Simulation summary

diamond-cubic Ge, boron substitutional complexed with lithium at an interstitial site, at the measured lattice, charge 0, C3v symmetry, local vibrational mode: the 3rd highest of 4, 2-fold degenerate / DFT (PBEsol) (remark: may depend on the cell's size and k-points) / ω_harm 378 cm-1
otherwise H-passivated (110) surface of Si, band of the O-H stretch of OH bonded to Si (one mode per cell) at the reacting site after the step H2O(g) → OH* + H* (at two bonded surface atoms (bare Si and bare Si)), lateral cell size 1.3 nm² / rev-vdW-DF2 (remark: the product may have lower forms) / harmonic vibrational wavenumber ν̃ 3608 cm-1
amorphous SiO2 with a surface OH density of 4.1 nm⁻², band of the symmetric C-H stretch of CH3 bonded to Si (2 modes per cell) at the reacting site after the step O-H* + SiMe3(NEt2) → O-SiMe2(NEt2)* + CH4, lateral cell size 1.5 nm² / DFT (PBEsol) (remark: such values missed their lab check in r2SCAN+rVV10; one small patch, and a learned potential made the glass; the product may have lower forms) / harmonic freq. (intensity-weighted avg.) 2952 cm-1
ZB GaAs, substitutional silicon on the arsenic site complexed with a missing arsenic atom, charge 0, C1 symmetry, local vibrational mode: the 2nd highest of 3 / r2SCAN meta-GGA / ω_harm 402 cm-1 / harmonic frequency calculated in the 64-atom host supercell with one k-point 397 cm-1 / harmonic wavenumber for ²⁸Si → ³⁰Si isotopic substitution at the Si atom of the defect 391 cm-1
β-Si3N4(0001) with 6.0 NH2 and 6.0 NH per nm², band of the symmetric N-H stretch of weakly hydrogen-bonded NH2 bonded to Hf and Si (one mode per cell) at the reacting site before the step N-H* + N-HfCl3* → (N)2HfCl2* + HCl (earlier: HfCl4 binds at N-H and loses Cl as HCl), 1.5 nm² cell / r2SCAN+rVV10 (remark: such values missed their lab check in r2SCAN+rVV10) / harmonic vibrational wavenumber ν̃ 3458 cm-1 / harmonic band position after H → D exchange 2501 cm-1
uncovered (111) face of iridium, band of the rock of CH3 bonded to N (mixed with the antisymmetric N-C stretch of CH3 bonded to N; the 3rd highest in wavenumber of 4 such; 5 modes per cell) at the reacting site after the step Hf(NMe2)4 → Hf(NMe2)3* + NMe2*, lateral cell size 1.0 nm² / DFT (PBEsol) (remark: such values missed their lab check in r2SCAN+rVV10; the product may have lower forms) / harmonic freq. (intensity-weighted avg.) 1093 cm-1
wurtzite GaN, substitutional beryllium on the gallium site complexed with beryllium at an interstitial site, charge +1, Cs symmetry, local vibrational mode: the highest of 10, shared by the defect's Be and Be / HSE06 at r2SCAN's lattice / ω_harm 1063 cm-1
uncovered (111) face of aluminum, band of the bend of CH bonded to two C and Ru (mixed with the C-C stretch of CH bonded to two C and Ru; the 4th highest in wavenumber of 6 such; 2 modes per cell) at the reacting site after the step RuCp2 → Ru(C5H5)* + C5H5*, lateral cell size 1.1 nm² / rev-vdW-DF2 (remark: such values missed their lab check in r2SCAN+rVV10; the product may have lower forms) / harmonic freq. (intensity-weighted avg.) 983 cm-1